Q: What does PBEsol give for Nb₃Co₂Al₃ (space group P-62m) (keeping the Nb₃Co₂In₃ lattice)?
A: The lowest optical phonon at the zone centre (negative if imaginary) is 102.9 cm⁻¹.

Task: estimate the PBEsol result for Zn₂BiS (space group R-3m).
Answer: lowest optical phonon at the zone centre (negative if imaginary) 58.32 cm⁻¹

Task: estimate the r2SCAN result for ScIn₃O₆ (space group R3) (keeping the YIn₃O₆ lattice).
Answer: lowest optical phonon at the zone centre (negative if imaginary) 124.8 cm⁻¹, mean electronic relative permittivity 4.519, long-wavelength refractive index (mean over directions) 2.126 and birefringence (extraordinary less ordinary index) -0.066

Task: estimate the r2SCAN result for Na₂CuAsS₄ (space group I-42m).
Answer: lowest optical phonon at the zone centre (negative if imaginary) 74.92 cm⁻¹